Computed values

Mn$_2$GaAl$_2$Pb [P4mm] was studied in PET-OMat-S (machine-learned potential) (remark: without LO-TO splitting), where its highest zone-center phonon frequency equals 314 cm⁻¹. Within DFT (PBEsol), LaHfCoAu [Amm2] is found to have a density of 11.74 g/cm³, a mean distance to the nearest neighbour of 2.568 Å, a lattice constant a of 4.471 Å, a lattice constant b of 3.643 Å, a lattice constant c of 9.959 Å and a mean distance from the Hf site to its 7 nearest neighbours of 2.865 Å. Within revPBE, Nb$_6$CN$_5$ [P2/m] is found to have a volume of 11 Å³ per atom. Within DFT (PBE), HfSi4C5 [R3m] is found to have a formation energy of -0.1 eV per atom. Ta$_3$ZrC$_4$ [Cmmm] (using the Ta$_3$TiC$_4$ cell parameters) was studied in WC, where its density of states within about 0.2 eV of the Fermi level equals 0.293 states/eV per atom. Ge2SbAsTe5 [P3m1] (+1.6% biaxial strain in the (0001) plane) was studied in HSE06@PBE (remark: doubtful: the step to a band edge, which was taken from another method's bands, may not hold here), where its calculated smallest direct gap equals 0.478 eV. CrCuTe$_2$ [P4/mmm] was studied in r2SCAN meta-GGA, where its spin polarisation near the Fermi level equals 35.76 % and its largest spin moment on one atom equals 3.586 μB. Within HSE06 hybrid DFT, Mg$_7$S$_6$Se [Imm2] is found to have a calculated band gap of 4.0 eV. Ta$_2$NbP$_3$ [P$\bar{6}$2m] was studied in DFT (PBEsol), where its formation energy equals -0.4 eV per atom. Within Stillinger-Weber (force field), Zn$_{10}$SSe$_8$Te [Cm] (remark: without LO-TO splitting) is found to have a highest zone-center phonon frequency of 426 cm⁻¹. Within DFT (PBE), Pt$_2$Ni$_2$Ga$_3$Al$_3$ [Pm] ((001) in-plane biaxial strain of +1.5%) is found to have a volume of 16 Å³ per atom. In$_2$PAs [P$\bar{4}$m2] was studied in DFT-LDA (remark: without LO-TO splitting), where its highest zone-center phonon frequency equals 307 cm⁻¹. Mg$_5$ZnO$_6$ [C2/m] ((001) in-plane biaxial strain of -1%) was studied in DFT (PBE), where its mean electron effective mass equals 0.33 electron masses. Al$_2$Te$_3$ [R3] was studied in GLLB-SC, where its mean electron effective mass equals 0.31 electron masses. Within SevenNet-0+D3(BJ) (machine-learned potential), LaTaO4 [P2/c] is found to have a formation energy of -3.3 eV per atom. Within rSCAN, Ga$_2$Al$_3$Sb$_5$ [Imm2] is found to have a mean electron effective mass of 0.17 electron masses.